First-principles data

Ni3AsS [Pmc21]; r2SCAN meta-GGA; reflectivity (450 nm): 47 %; reflectivity (550 nm): 57 %; reflectivity (633 nm): 57 %; reflectivity (650 nm): 58 %
hexagonal MnNiGe [P63/mmc]; r2SCAN meta-GGA; reflectivity (450 nm): 50 %; reflectivity (550 nm): 54 %; reflectivity (633 nm): 56 %; reflectivity (650 nm): 55 %